{"formula": "monoclinic ZrTi2Se6", "sg": "C2/m, monoclinic", "xc": "r2SCAN+rVV10", "reflectivity (450 nm) [%]": 25, "reflectivity (550 nm) [%]": 33, "reflectivity (633 nm) [%]": 49, "reflectivity (650 nm) [%]": 51}
{"formula": "tetragonal Mg4VPd15", "sg": "P4/mmm, tetragonal", "xc": "r2SCAN", "volume dependence of the magnetic moment, ∂ln m/∂ln V": 1.85, "K [GPa]": 150}